hybrid DFT (HSE06) run on ZrO2 [P42/nmc], Sn substituting for Zr, 1 in 16 finished: computed largest eigenvalue gap in the neighborhood of the Fermi level = 5.736 eV, computed occupied-unoccupied gap = 5.736 eV [experiment: undoped ZrO2 (tetragonal, P42/nmc): band gap 5.8 eV]